First-principles data

AsNbO4 (Cmcm), on the lattice of AsVO4 by LDA+U → calculated direct gap Eg,dir 0.538 eV
SnSi3C4 (P3m1), +1.5% biaxial strain in the (0001) plane by PBE0 → calculated direct gap Eg,dir 4.397 eV
InY2N3 (P-3m1, #164), using the Sc2InN3 cell parameters by GW (G0W0 from PBEsol) → calculated direct gap Eg,dir 2.411 eV
tripotassium bismuthide (Fm-3m, #225), pressure: 2 GPa by DFT (LDA) → calculated direct gap Eg,dir 0.750 eV